We ran DFT-PBE on BaIn2SbP (space group P63mc) and found that its mass density is 5.220 g cm⁻³, its average nearest-neighbor distance ⟨d_NN⟩ is 2.907 Å, its unit-cell parameter a is 4.475 Å, its c is 19.07 Å and its average nearest-neighbor distance at the 6-coordinate Ba site is 3.397 Å.